First-principles data

Compound; Space group; Case; Functional; Remark; Result
SiO2 on Si(001); -; "O atom (bonded to 2 Si at 1.63 Å with an angle of 128°; 1.5 Å from the defect's centre; 1.8 Å into the amorphous SiO2 from the interface) at a regular Si-Si bond with added 2 F (charge 0; 1.1 Å into the amorphous SiO2 from the interface) in a stack"; HSE; "one small model of the interface; atoms move off their sites"; IAO-derived net atomic charge q(O) in the ground state -0.92 e
HfO2; Pca21; interstitial O, net spin 0 μB at charge 0 and 1 μB at charge -1; HSE; one charge is never the lowest (negative U); "acceptor level (0/-) above Ev 2.90 eV; acceptor level (0/-) below Ec 3.19 eV"
bare (10-10)-oriented AlN surface; -; ordered monolayer of the alcohol C4H10O (R-OH → RO* + H*, R = butyl, H* on a surface anion), 2.59 × 10¹⁴ molecules/cm², 2 per cell; r2SCAN+rVV10 on rev-vdW-DF2 geometries; "this kind of calculation missed its lab check; such changes were mostly too negative"; ΔWF upon coating (vacuum-level offset, band bending not included) -1.13 eV
(110) face of bare tantalum; -; ordered monolayer of the sulfonic acid C6H6O3S (R-SO3H → RSO3* + ½ H2, R = phenyl), 4.35 × 10¹⁴ molecules/cm², 2 per cell; BEEF-vdW on rev-vdW-DF2 geometries; "this kind of calculation missed its lab check; such changes were mostly too negative; its size may be too small, as electrons may leak into the layer"; ΔΦ -3.00 eV
RuTi; Pm-3m; vacancy-mediated K diffusion, substitutional on the Ru site, paired with V_Ru; PBEsol on r2SCAN geometries; "not checked against measurements; activation energies built on it missed their lab check"; "migration barrier in all three dimensions 4.14 eV; highest transition-state energy among the impurity hops, referenced to the ground-state impurity–vacancy complex 4.14 eV"
Al/P co-substituted Pca2₁ HfO2 (Al on 3.12% of cation sites, P on 3.12% of cation sites); -; at zero stress, single quasirandom Hf30AlPO64 supercell without domain walls, tensor axes: 1 long axis, 3 along P (P = 0 in fluorite); DFT-LDA; "not checked against measurements; a more distorted form of the stress-free polar phase is lower"; "piezoelectric stress coefficient e33 -1.43 C/m²; piezoelectric stress coefficient e31 -1.67 C/m²; piezoelectric stress coefficient e32 -1.51 C/m²; piezoelectric stress coefficient e15 -0.19 C/m²; piezoelectric stress coefficient e24 0.82 C/m²"
tantalum(III) nitride; P-62m; vacancy-mediated Mo diffusion, substitutional on the Ta site, paired with V_Ta; RPBE on r2SCAN geometries; "not checked against measurements; may not be converged with the cell's size"; solute–vacancy binding enthalpy at 0 K (positive when the pair is bound) 0.35 eV
an O vacancy with added N near the interface of amorphous Al2O3 on amorphous InGaZn4O7; -; 6.4 Å into the amorphous InGaZn4O7 from interface 1; TASK; "one site in one model; shallow levels aren't counted; the passivant doesn't stay bonded at the defect; a nearby site is lower; a lower state of another sort isn't counted; includes a wider rearrangement of the stack; a more oxidized form may be more stable"; preferred charge state for a Fermi level at the valence band top of amorphous InGaZn4O7 5 e
the reaction HCOOH* → HCO* + OH* on Rh(211) precovered with 2.8 CH2CHCH2 per nm²; -; 1.07 nm² cell; harmonic transition-state theory on r2SCAN+rVV10//rev-vdW-DF2; "the same calculation in rev-vdW-DF2 missed its lab check on clean surfaces' barriers; an adsorbed state may be short-lived; the layer rearranges into a higher form than its reference, and a lower one may exist; the slab's lower magnetic state isn't used"; base-10 logarithm of the per-site reverse rate constant in s⁻¹ at 300 °C and unit coverages 3.5
bixbyite diindium trioxide; Ia-3; Hf substituting for In complexed with a vacant O site (HfIn–VO), In site surrounded by 6 O atoms averaging 2.19 Å away, m_tot(q = +3) = 0 μB, m_tot(q = +2) = 1 μB; DD-r2SCAN; "the pair isn't bound at some charges; the host also self-traps holes; such values missed their lab check"; emission bandwidth at 0 K for hole capture by a center of charge +2 0.43 eV
rutile GeO2 (P42/mnm) with Sb on 2.08% of the Ge sites (7.5×10²⁰ cm⁻³); -; periodic array of neutral dopants, at the undoped r2SCAN lattice, no spin-orbit coupling; r²SCAN; the same calculation in HSE06 missed its lab check; "m_opt,∥c (undoped host, RBA, matched electron concentration) 0.357 mₑ; Drude effective mass transverse to the c axis of the dopant-free host with the same number of electrons in rigid bands 0.447 mₑ"
non-crystalline In–Ga–Zn oxide with [In]:[Ga]:[Zn] = 1:4:1; -; "O atom (bonded to 2 Ga and 1 Zn; 3.60 Å from the defect) at interstitial H (charge -1; as a hydroxyl; nearest metals Ga at 2.4 Å, In at 2.7 Å, Ga at 3.0 Å, Ga at 3.3 Å and Ga at 3.4 Å)"; r²SCAN; "not checked against measurements; a learned potential made the glass; metals trap two of the electrons, and in HSE06 such forms are almost never as stable as charge +1; includes a lasting rearrangement of the glass; without the cell's charged background, about 0.2 eV higher per unit of positive charge; with the core hole its sign may differ"; "ΔEB(O 1s, initial state) with respect to the pristine-film O average 0.02 eV; defect-induced initial-state shift in the O 1s binding energy of the same atom 0.33 eV"
ordered Ga0.875Al0.125As; F-43m; Y substituting for Ga (YGa), ordered alloy, 24g site, 4 As neighbours at a mean 2.46 Å; r²SCAN; -; "dNN(Y–As) at q = 0 2.71 Å; Y displacement from the ideal lattice site, charge state 0 0.14 Å"
pseudomorphic Si0.5Ge0.5/Si(001); -; "Ge atom (bonded to 1 Si at 2.40 Å and 2 Ge at 2.45 to 2.60 Å; 2.1 Å from the defect's centre; 4.9 Å into the Si0.5Ge0.5 from the interface) at a Ge vacancy (charge 0; 3.5 Å into the Si0.5Ge0.5 from the interface) in a stack"; r2SCAN ΔSCF on HSE06 geometries; "atoms' shifts narrowly missed their lab check; one small model of the interface"; defect-induced shift in the Ge 2p binding energy of the same atom -0.21 eV
cubic Y2O3; Ia-3; Al on Y's site, on the Y site with 6 O neighbours at a mean 2.28 Å, net spin 0 μB at charge 0 and 1 μB at charge -1; HSE; "from an extrapolated curve; such barriers missed their lab check, and real ones can be far lower"; electron capture barrier from Marcus theory (initial charge state 0) 0.14 eV
sapphire (aluminum(III) oxide); -; Si substituting for Al complexed with Si substituting for Al (SiAl–SiAl), charge +1, spin 1/2, about C1 symmetry, nucleus: O with 1 Si at 1.73 Å and 3 Al at 1.89 to 2.07 Å, 1.73 Å from the atom with the most spin; r2SCAN on HSE06 geometries; "this charge is never the stable one; the sign means little, as η is near 1"; oxygen-17 quadrupole coupling constant (QCC) -2.93 MHz
elemental silicon; -; As substitutional complexed with Cl at an interstitial site (As_Si–Cl_i), total spin moment of 0 μB in the +2 charge state and 1 μB in the +1 charge state; DD-r2SCAN; "one charge is never the lowest (negative U); the pair isn't bound at some charges; such values missed their lab check"; "PL FWHM (0 K, electron capture, initial charge +2) 0.11 eV; emission bandwidth at 0 K for hole capture by a center of charge +1 0.19 eV"
acetylacetonate release MoO(acac)* → MoO* + acac* on molybdenum (321); -; acac: acetylacetonate; harmonic transition-state theory on optB88-vdW//rev-vdW-DF2; the same calculation in rev-vdW-DF2 missed its lab check on barriers; "log10(k1/s⁻¹), forward step, T = 200 °C 7.3; log10(k1/s⁻¹), forward step, T = 300 °C 8.4; log10(k1/s⁻¹), forward step, T = 400 °C 9.2; base-10 logarithm of the per-site reverse rate constant in s⁻¹ at 300 °C and unit coverages 10.2"
V_O with NH added, near the amorphous SiO2/amorphous InGaZnO4 interface; -; in the amorphous InGaZnO4, 1.3 Å away from interface 1; HSE; "one site in one model; the passivant doesn't stay bonded at the defect; the defect moves or rebonds away from this site; this method missed its lab check"; isotropic hyperfine coupling constant A_iso of the 14N nucleus with the most spin density, charge state +5 18.2 MHz
Mn_6/β-Mo2N(001) (bare surface); -; lowest-energy geometry found, no chemical reaction with the support; RPBE; "the same calculation in r2SCAN+rVV10 missed its lab check; rests on an intact structure that is metastable against reacting with the surface"; "per-atom dissociation energy of the supported cluster into isolated adatoms 0.40 eV; dissociation energy for loss of one atom as an isolated adatom 0.40 eV; Eb/n relative to isolated gas-phase atoms (positive = bound) 2.67 eV; ΔE of fission into supported clusters of size 4 and 2 0.97 eV; ΔE of fission into supported clusters of size 3 and 3 0.96 eV"
IGZO; R3m, #160; B incorporated on the Zn sublattice, ordered model, q = +1, n_def = 1×10²⁰ cm⁻³, without phonon-carrier scattering; HSE06 (partly with r2SCAN force constants) + T-matrix and Boltzmann transport; "the same calculation in r2SCAN missed its lab check on dopants that give free carriers; the defect's scattering is probably a little low; the real, disordered material conducts heat much less well"; "average defect scattering rate of 0.5 THz phonons from the force-constant difference alone 0.037 ns⁻¹; average defect scattering rate of 1 THz phonons from the force-constant difference alone 0.96 ns⁻¹"
gallium mononitride; -; In substituting for Ga complexed with H at an interstitial site (In_Ga–H_i), lowest-energy configuration for each charge state; r²SCAN; not checked against measurements; "Ω_rel for q = -1 with EF at the valence-band maximum 11.2 Å³; relaxation volume for q = -1, EF at the CBM 5.5 Å³; dΔE_f/dε for (001) in-plane biaxial strain (positive in tension), q = -1, εF = 0 at the VBM -152 meV/%; lowest slope of formation energy vs. tensile strain among defect orientations, uniaxial stress along [100], charge -1, Fermi level at the valence band maximum -54 meV/%; maximum strain derivative of the defect formation energy over orientations, uniaxial tension along [100], charge state -1, Fermi level at the VBM -45 meV/%"
amorphous indium gallium oxide with an atomic In:Ga ratio of 1:5; -; "O atom (of a hydroxyl; neighbours Ga at 1.88 Å (which has 3 O), Ga at 1.90 Å (4 O); H at 1.013 Å; 1.01 Å from the defect) at an O vacancy holding two H (charge +2; as one H on metal and a hydroxyl; the missing O was bonded to 1 In and 2 Ga; nearest metals Ga at 1.8 Å, Ga at 1.9 Å, In at 2.5 Å, Ga at 3.2 Å and Ga at 3.6 Å)"; r²SCAN; "such values missed their lab check; a learned potential made the glass"; "¹⁷O quadrupolar coupling constant C_Q 6.38 MHz; electric-field-gradient (EFG) asymmetry η 0.31"
amorphous indium zinc oxide with an atomic In:Zn ratio of 1:2; -; "Zn atom (bonded to 4 O; 3.90 Å from the defect) at an O vacancy with two H 4.1 and 4.2 Å away (charge 0; as two H on metals; the missing O was bonded to 4 In; the metals nearest to the vacant site are In at 2.3 Å, In at 2.6 Å, In at 2.6 Å, In at 2.8 Å and Zn at 3.0 Å)"; r²SCAN; "not checked against measurements; a learned potential made the glass; with the core hole its sign may differ"; "ΔEB(Zn 1s, initial state) with respect to the pristine-film Zn average 0.12 eV; defect-induced initial-state shift in the Zn 1s binding energy of the same atom 0.01 eV"
bond-cleaving attack of HF, accompanied by AcOH, on the Si–N bond of the Si3N4 cluster model Si(NH2)2(OH)-NHSiH3 in water; -; microsolvated by 3 additional H2O, c(preassociated etchant) = 1 mol/L, associative path; LC-ωPBE-D3(BJ)/SMD//B3LYP-D4; this method missed its lab check; "relative Gibbs energy of intermediate 4 (adduct, 25 °C, separated reactants taken as zero) -74.9 kJ mol⁻¹; ΔG(TS5) vs. separated reactants (2 H transfers, 25 °C) -55.1 kJ mol⁻¹; Gibbs energy change from the separated reactants to the fifth intermediate (adduct) at 25 °C -92.9 kJ mol⁻¹; relative free energy of TS6 (Si-N scission, 25 °C, isolated reactants = 0) -71.7 kJ mol⁻¹; Gibbs free energy of the product complex relative to the separated reactants at 25 °C -109.6 kJ mol⁻¹"
rutile titanium(IV) oxide; P42/mnm; Fe substituting for Ti (FeTi), total spin moment of 5 μB in the -1 charge state and 4 μB in the -2 charge state; DD-r2SCAN; "depends on the cell's size; the host also self-traps holes; from an extrapolated curve; such barriers missed their lab check, and real ones can be far lower"; Marcus-theory energy barrier to hole capture, initial charge -2 1.23 eV
the gas-phase protolysis Hf(CH3O)2(NH2)2 + NH3 → Hf(CH3O)(NH2)3 + CH3OH; -; -; PW6B95-D3(BJ)//ωB97X-D3(BJ); the same calculation in ωB97M-V missed its lab check on transition metals' reaction enthalpies; heat of reaction ΔH at 298 K 75.3 kJ mol⁻¹
non-crystalline In–Ga–Zn oxide with [In]:[Ga]:[Zn] = 1:3:2; -; Ga atom (bonded to 4 O at 1.83 to 1.86 Å), defect-free, melt-quenched sample 6; LAK on r2SCAN geometries; "such values missed their lab check; a learned potential made the glass"; C_Q(⁷¹Ga) 6.8 MHz
C-type scandium sesquioxide; -; Mg substituting for Sc (MgSc), at the Sc site with 6 O neighbors (average distance 2.12 Å), spin moment 1 μB in the 0 charge state and 0 μB in the -1 charge state, with the -1 charge state in a metastable structure; DD-r2SCAN; "the same atoms are lower as another defect; such values missed their lab check"; "effective harmonic phonon energy of the q = 0 potential energy curve in the 0/-1 configuration coordinate diagram 42 meV; Franck–Condon relaxation energy in charge state -1 after a vertical transition from charge state 0 1.47 eV; Huang–Rhys factor for lattice relaxation after the charge-state change 0 → -1, evaluated in charge state -1 29; effective harmonic phonon energy of the q = -1 potential energy curve in the 0/-1 configuration coordinate diagram 47 meV; PL FWHM (0 K, electron capture, initial charge 0) 0.65 eV"
Ge(111)-H surface; -; reaction H* + H* → H2(g) (recombinative desorption) at two neighbouring top atoms (Ge-H and Sn-H), surface cell area 1.25 nm²; HSE06-D3(BJ)//r2SCAN+rVV10; not checked against measurements; "energy of reaction to the separated products 1.28 eV; ΔEr to the adsorbed product state, prior to desorption 1.17 eV; desorption energy of the volatile product 0.11 eV"
V_O–N complex near the a-HfO2/a-SiO2 interface; -; in the amorphous HfO2, 2.7 Å away from interface 1; HSE; "one site in one model; the defect moves or rebonds away from this site"; "net spin magnetic moment in charge state +2 1 Bohr magnetons; shortest bond distance from the N atom, to a neighbouring O, charge state +2 1.337 Å; IAO-based partial atomic charge on N at total charge +2 -0.32 e; largest atomic Hirshfeld spin population, on N, charge state +2 0.55 Bohr magnetons"
(010)-oriented NiSi (Pnma axes, b shortest) with 14.2 bromine atoms per square nanometer adsorbed on its previously bare surface; -; removal of one surface atom as SiBr4(g), surface unit cell of 1.13 nm²; r2SCAN+rVV10; "not checked against measurements; a rebuilt layer, which a real surface needn't reach; an upper bound; the starting surface has a lower form"; energy of removal at the most favourable site found, using surface ligands where any are needed 0.60 eV